Computed values

Q: What does r²SCAN give for vacancy-assisted Hf migration in Nb-Al compound NbAl3 (I4/mmm) (on the Al sublattice, in a pair with one Al vacancy) (remark: this method missed its lab check; an upper bound)?
A: The activation energy of diffusion at a fixed vacancy concentration is 1.18 eV.

Q: What does r²SCAN give for vacancy-assisted Cu migration in ruthenium silicide (RuSi) (Pm-3m) (on the Si sublattice, in a pair with one Si vacancy) (remark: this method missed its lab check; may not be converged with the cell's size)?
A: The activation energy of diffusion at a fixed vacancy concentration is 2.57 eV.

Task: estimate the optB86b-vdW on r2SCAN geometries result for vacancy-assisted Fe migration in tantalum boride (TaB2) (P6/mmm) (on the Ta sublattice, in a pair with one Ta vacancy) (remark: the same calculation in r2SCAN missed its lab check; an upper bound).
Answer: activation energy of diffusion at a fixed vacancy concentration 4.81 eV

Task: estimate the PBEsol on r2SCAN geometries result for vacancy-assisted Sb migration in zirconium boride (ZrB2) (P6/mmm) (on the Zr sublattice, in a pair with one Zr vacancy) (remark: the same calculation in r2SCAN missed its lab check; may not be converged with the cell's size; an upper bound).
Answer: activation energy of diffusion at a fixed vacancy concentration 4.44 eV